Simulation summary

Task: estimate the DD-PBE0 on HSE06 geometries result for a S atom occupying an O lattice site (SO) in monoclinic HfO$_2$ (space group P2$_1$/c, no. 14) (charge -1, spin 1/2, on the O site with 3 Hf at a mean 2.08 Å, about C1 symmetry, nucleus: Hf with 7 O at 2.05 to 2.24 Å, 3.31 Å from the atom with the most spin) (remark: hardly checked against measurements for such a metal; the orbital term is left out, and may be large; the isotropic part lacks core polarization).
Answer: A$_{iso}$(¹⁷⁷Hf) 9.37 MHz and dipolar ¹⁷⁷Hf hyperfine coupling constant T (A∥ = a$_{iso}$ + 2T) -0.62 MHz